DFT results

When a substitutional Rh impurity at the Si site (Rh_Si) in 3C-SiC (total spin moment of 1 μB in the 0 charge state and 2 μB in the -1 charge state) is calculated with HSE (remark: such values missed their lab check), the structural relaxation energy of the q = 0 state from the atomic positions of the q = -1 state is 0.29 eV, the Huang-Rhys parameter for charge state 0, from the relaxed geometry of charge state -1 is 4.2, the ħΩ (charge 0, 0/-1 configuration coordinate) is 59 meV, the structural relaxation energy of the q = -1 state from the atomic positions of the q = 0 state is 0.29 eV, the Huang-Rhys parameter for charge state -1, from the relaxed geometry of charge state 0 is 4.2 and the ħΩ (charge -1, 0/-1 configuration coordinate) is 60 meV.